Computed values

| Compound | Symmetry | System | Functional | Remark | Result | measured |
|---|---|---|---|---|---|---|
| LaRu2Si2N | No. 139 | (100) surface plane, film thickness 4.1 Å | SCAN+rVV10 | - | work function 4.29 eV | - |
| Sn4O3Se3Te2 | No. 6 | - | rev-vdW-DF2 | - | volume 24.0 Å³/atom | - |
| ordered Hf0.5Ti0.5Se2 | No. 10 | tantalum replacing titanium, 1/4 substitution | LDA | - | density of states within about 0.4 eV of the Fermi level 0.365 states/eV per atom | - |
| CoPd2GeSb7 | No. 1 | - | PET-OMat-S (machine-learned potential) | - | volume 23.4 Å³/atom | - |
| Ca4PdAu3Al4Ge4 | No. 160 | - | r2SCAN | - | energy of formation -0.57 eV/atom | - |
| CaY2Cu | No. 123 | (110) surface plane, film thickness 9.9 Å | HSE06 | - | density of states within about 0.2 eV of the Fermi level 0.678 states/eV per atom | - |
| 6H-silicon carbide | No. 186 | molybdenum replacing silicon (site 3 of 3), 1/24 substitution | r²SCAN+rVV10 | - | substitution energy 4.06 eV | - |
| Ta3WTi2C6 | No. 2 | neutral antisite tungsten on the titanium sublattice, pure-element reservoirs, 24-atom supercell | r2SCAN | - | defect formation energy 2.53 eV | - |
| Zr5Cu2Ga | No. 139 | - | PET-MAD-S 1.6 (machine-learned potential) | doubtful: it relaxed to a cell whose proportions differ from the given one's by over 8% | volume 18.7 Å³/atom | - |
| Y10In3Te3 | No. 189 | neutral antisite indium on the tellurium sublattice, pure-element reservoirs, 32-atom supercell | AM05 | doubtful: it includes the strain energy of another functional's geometry | defect formation energy 1.50 eV | - |
| Cs6P2Se5S | No. 8 | - | r2SCAN | doubtful | hole mass (harmonic mean over directions) 2.061 m_e | - |
| Hf2CN4 | No. 164 | - | WC | - | calculated band gap 2.47 eV | - |
| Cs2InCrCl6 | No. 225 | - | MACE-MPA-0 (machine-learned potential) | not the ground state | volume 31.7 Å³/atom | - |
| BaMg2Ag2Ga2 | No. 166 | (11-20) surface plane, film thickness 11.3 Å | PBEsol | - | surface energy 0.84 J/m2 | - |
| zinc-blende SiGe | F-43m | - | CAM-B3LYP | - | calculated widest gap near the Fermi level 4.040 eV; calculated gap between filled and empty levels 4.040 eV | Si0.5Ge0.5 (alloy, amorphous): optical gap = 1.43 eV (film, hydrogenated a-Si,Ge:H, about 50 at.% Ge, magnetron sputtered, Tauc plot) |
| ordered In0.5Ga0.5O | No. 166 | (11-20) surface plane, film thickness 9.0 Å | r²SCAN+D3(BJ)-ATM | doubtful: it includes the strain energy of another functional's geometry | surface energy 1.49 J/m2 | - |
| Hf4AuC2S | No. 187 | boron replacing carbon, 1/8 substitution | OFR2 | - | density of states within about 0.4 eV of the Fermi level 0.434 states/eV per atom | - |
| Cu4MoWSe8 | No. 119 | - | r²SCAN+rVV10 | - | energy of mixing from Cu2MoSe4 and Cu2WSe4 in the P-42m structure 0.076 meV/atom | - |
| Ga5PAs3Sb | No. 160 | (11-20) surface plane, film thickness 6.1 Å | GAM | - | ionization energy 4.95 eV | - |
| SbAsTe3 | C2/m | - | optB86b-vdW | doubtful: it includes the strain energy of another functional's geometry | energy of formation -0.04 eV/atom | - |
| Cu2HgSnSeS3 | No. 8 | - | PBEsol | - | energy of mixing from Cu2HgSnSe4 and Cu2HgSnS4 in the I-42m structure 2.205 meV/atom | - |
| HfZrSnS2Se4 | Cm | - | r²SCAN+D3(BJ) | - | density 5.772 g/cm³; mean distance to the nearest neighbour 2.624 Å; lattice constant a 37.10 Å; lattice constant b 3.741 Å; lattice constant c 6.470 Å; β of the conventional cell 100.0 ° | - |
| Ta3NbCo8Al4 | No. 221 | - | PBEsol | - | energy of mixing from NbCo2Al and TaCo2Al in the Fm-3m structure -0.200 meV/atom | - |
| BaTeSe2 | No. 15 | (001) surface plane, film thickness 7.2 Å | MGGAC | - | calculated band gap 1.14 eV | - |